## (101)-oriented alpha-cristobalite SiO<sub>2</sub> with 4.9 Q3 Si-OH surface sites per nm², band of the antisymmetric Si-O stretch of O bonded to two Si (one mode per cell) at the reacting site after the step O-SiMe3* + SiCl4 → O-SiCl3* + SiMe3Cl (earlier: SiMe3(NMe2) binds at O-H and loses NMe2 as HNMe2), computational cell 1.6 nm² in area
rev-vdW-DF2 results
remark: not checked against measurements; the product may have lower forms
integrated IR absorption intensity per cell, polarised along the surface normal: 370 km/mol